First-principles data

Crystal & Symmetry & Method & Result \\
\hline
La2Rh2AsPO2 & P4mm, No. 99 & r2SCAN & O 2p projected DOS at the Fermi level (states/eV per O atom) 0.028 \\
RbPuVS4 & P2_1/m, No. 11 & r2SCAN+rVV10 & electron effective mass m_n* (density of states) 4.5 mₑ; N_c at 300 K 2.4e+20 cm^-3; splitting between the lowest CB and the next like-spin CB 0.00 eV; absolute energy difference between the majority- and minority-spin conduction band edges 0.75 eV; m_h* 10 mₑ; m*_DOS,h 7.9 mₑ \\